[HSE06] m-hafnium oxide, Ca_Hf–H_i complex (remark: the host may rearrange around Ca_Hf–H_i(+2); the host may rearrange around Ca_Hf(0)): Eb (positive = bound) for Ca_Hf (q = 0) + H_i (q = +1) + h⁺ -> (Ca_Hf–H_i) (q = +2) = 0.37 eV